low-density amorphous structure of InGaZnO$_4$ at 5.24 grams per cubic centimetre, Zn atom (neighbours O at 1.86, 1.90 and 2.11 Å; nearest metal Ga at 2.75 Å; 2.11 Å from the defect) at an O vacancy (charge +1; the missing O was bonded to 2 Ga and 1 Zn; nearest metals Ga at 1.8 Å, Ga at 1.8 Å, Zn at 2.1 Å, Zn at 2.9 Å and Zn at 3.6 Å)
functional: LAK on r2SCAN geometries
remark: not checked against measurements; a learned potential made the glass; the structure isn't a minimum in HSE06; the isotropic part lacks core polarization; this form is never the stable one in HSE06
a$_{iso}$(⁶⁷Zn): 8.7 MHz
⁶⁷Zn HFC tensor principal value of least magnitude: -1.4 MHz
intermediate-magnitude principal component of the zinc-67 hyperfine interaction: 3.5 MHz
principal ⁶⁷Zn hyperfine coupling constant of largest magnitude: 23.9 MHz